At the HSE06 on r2SCAN geometries level, a Zn atom (neighbours O at 1.86, 1.91, 2.05 and 2.06 Å; nearest metal Zn at 2.71 Å; 4.7 Å from the defect) at an O vacancy (charge +1; the missing O was bonded to 4 Zn; nearest metals Zn at 1.7 Å, Zn at 2.0 Å, Zn at 2.4 Å, Zn at 2.5 Å and Zn at 3.4 Å) in amorphous indium-zinc oxide (1:3 In:Zn) (remark: a learned potential made the glass; this form is never the stable one in HSE06) shows a net s spin on the atom (in its PAW sphere) of 0.004 electrons, a net p spin on the atom (in its PAW sphere) of 0.004 electrons and a net d spin on the atom (in its PAW sphere) of 0.001 electrons.